Calculated properties

Task: estimate the HSE06 result for Fe on Ga's site next to Sn on Ga's site in wurtzite GaN (P63mc) (charge 0, spin 2, about Cs symmetry, nucleus: Ga with 4 N at 1.91 to 1.96 Å, 3.13 Å from the atom with the most spin, mean of 2 alike).
Answer: ⁶⁹Ga quadrupole coupling constant -10.3 MHz, η_EFG 0.45, spin density integrated over the atom's Voronoi cell 0.008 electrons, atomic s spin population ρ_s (PAW sphere) 0.002 electrons, site-projected net spin of p character (PAW sphere) 0.003 electrons and atomic d spin population ρ_d (PAW sphere) 0.003 electrons

Q: What does r²SCAN on HSE06 geometries give for Fe on Ga's site next to Zn on Ga's site in β-Ga2O3 (C2/m) (charge +2, spin 3, on the Ga site with 4 O at a mean 1.84 Å and the Ga site with 6 O at a mean 2.00 Å, about C1 symmetry, nucleus: Ga with 4 O at 1.82 to 1.87 Å, 6.59 Å from the atom with the most spin) (remark: the ground state is unsure)?
A: The ⁶⁹Ga quadrupole coupling constant is -23.2 MHz and the spin density integrated over the atom's Voronoi cell is -0.006 electrons.